YMnSi$_2$ (010) surface [Cmcm] by r2SCAN+rVV10 → WF 5.0 eV
NiCrTe$_4$ [P2/m] by r2SCAN+rVV10 → interlayer slip barrier per unit area 5.60 meV Å⁻², interlayer sliding barrier (at the harder gap if there are two) 5.60 meV Å⁻²
Nb$_2$Co$_{12}$P$_7$ [P-6] by DFT-r2SCAN → lowest formation energy of an A$_B$ + B$_A$ antisite defect pair 1.71 eV
La$_2$Ni (011) surface [Pnma], ISPIN = 1 by DFT-PBEsol → WF 2.6 eV
La$_4$Ge$_3$Sb (110) surface [Cmmm] by DFT-r2SCAN (remark: perhaps lowered by a distortion) → surface energy σ 0.5 J/m²
Cu$_3$FeS$_4$ [P3m1] by DFT-HSE06 → formation energy per atom -0.4 eV per atom
CrSn(PO$_4$)$_2$ [P2$_1$/m] by r2SCAN+U → magnetic moment per atom 0.0 μB/atom
CaTa$_2$O$_6$ [Pmma] by DFT-HSE06 → calculated band-gap energy 4.3 eV [experimental value: CaTa2O6 (phase not stated): band gap 4.0 eV]
NaAg4F5 [I4/mmm] by r2SCAN+rVV10 → volume 14 Å^3/atom
YBi$_{15}$O$_{24}$ [Pm] by DFT-r2SCAN → formation energy per atom -1.4 eV per atom
distorted infinite-layer CaFeO$_2$, $\mathrm{Mg_{i}}$ defect by r2SCAN+U → insertion voltage V$_{ins}$ (one Mg atom added) -1.64 V, partial atomic volume of a single added Mg atom 26.1 Å³, change in the cell's net magnetic moment due to a single magnesium interstitial 2 μB
Ruddlesden-Popper Ba$_2$PbO$_4$ [I4/mmm] by r2SCAN+rVV10 → magnetic moment per atom 0.0 μB/atom
YW$_{15}$Rh$_{48}$ [Fmm2] by DFT-PBEsol → volume 14 Å^3/atom
Cd$_3$BeTe$_4$ [P-43m] by DFT-HSE06 → calculated band-gap energy 2.0 eV
double perovskite Sr$_2$GdRuO$_6$ by DFT-r2SCAN → formation energy per atom -2.7 eV per atom
BaLaAuS$_3$ [Cmcm] by r2SCAN+rVV10 → magnetic moment per atom 0.0 μB/atom